First-principles data

A surface Hf atom (bonded to 5 O, and to N of the adsorbate; 0.9 Å below the adsorbate-free surface's top heavy atom) beside intact adsorbed N2 on clean (001)-oriented monoclinic HfO₂ surface (coverage 0.95 per nm²) was studied in HSE06 ΔSCF on r2SCAN+rVV10 geometries (remark: its lab check passed, but had no case like this; the surface is metastable, as it has a lower form; less sure for a transition metal in a compound), where its Hf 4f7/2 BE shift from the substrate signal equals 0.14 eV.